Task: estimate the HSE06 result for Ba2OI2 (space group Ibam, no. 72).
Answer: calculated least direct gap 4.37 eV and calculated band gap with spin-orbit coupling 3.91 eV

Q: What does r2SCAN give for Mn3Al5 (space group I4/mmm, no. 139)?
A: The largest atomic moment is 3.16 μB, the magnetisation is 0.29 T, the size of the spin polarisation at Fermi level is 24 % and the lead of parallel spins over the best other order is -41 meV per magnetic atom.

Q: What does LAK give for Na4Al4Si19 (space group R3c) (no spin)?
A: The volume is 21.3 Å³/atom.

Q: What does r2SCAN+rVV10 give for NiP2Se7 (space group P212121, no. 19)?
A: The density is 4.61 g/cm³, the energy above competing phases is 37 meV/atom and the cohesive energy is 3.21 eV/atom.